Computed values

Within r2SCAN+rVV10, C12H12N2O2S2 in P-1 is found to have a NN C–H separation of 1.08 Å, a NN C–O separation of 1.22 Å, a NN C–N separation of 1.30 Å, a minimum C–C interatomic distance of 1.39 Å and a NN C–S separation of 1.73 Å.
Within r²SCAN, YPd5In2 in I4/mmm is found to have a NN Pd–In separation of 2.76 Å, a minimum Pd–Pd interatomic distance of 2.93 Å and a NN Y–Pd separation of 2.93 Å.
BaCu2SiSe3S in P1 was studied in r2SCAN+rVV10, where its NN Si–S separation equals 2.13 Å, its NN Cu–S separation equals 2.25 Å, its NN Si–Se separation equals 2.29 Å, its NN Cu–Se separation equals 2.33 Å and its NN Ba–S separation equals 3.26 Å.
In2GaNpBr6 in R3 was studied in r2SCAN+rVV10, where its NN Np–Br separation equals 2.88 Å, its NN Ga–Br separation equals 3.06 Å and its NN In–Br separation equals 3.22 Å.
C7H14Cl2N4O2Zn in P-1 was studied in r2SCAN+rVV10, where its NN H–Cl separation equals 2.26 Å.
BaCdOSe in P63mc was studied in r2SCAN+rVV10, where its NN Cd–O separation equals 2.12 Å, its NN Ba–O separation equals 2.57 Å and its NN Cd–Se separation equals 2.67 Å.
Within r²SCAN, Mg5Rh4Ag in P4/mmm is found to have a NN Mg–Rh separation of 2.63 Å and a NN Mg–Ag separation of 2.85 Å.
Ra2LuCmO6 in Fm-3m was studied in r²SCAN, where its minimum Cm–O interatomic distance equals 2.17 Å, its NN Lu–O separation equals 2.19 Å and its NN Ra–O separation equals 3.08 Å.
Within r²SCAN, MgNi2In4 in R-3m is found to have a NN Ni–In separation of 2.63 Å and a NN Mg–Ni separation of 2.65 Å.
Sc2PtGa8 in P4/mmm was studied in r²SCAN, where its NN Pt–Ga separation equals 2.54 Å, its minimum Ga–Ga interatomic distance equals 2.82 Å and its NN Sc–Ga separation equals 2.86 Å.
NiRh2Pt in P4/mmm was studied in r²SCAN, where its NN Ni–Pt separation equals 2.66 Å and its minimum Rh–Rh interatomic distance equals 2.66 Å.
Within r²SCAN, BaMg4In8 in I4/mmm is found to have a NN Mg–In separation of 3.03 Å, a minimum In–In interatomic distance of 3.12 Å and a NN Ba–In separation of 3.61 Å.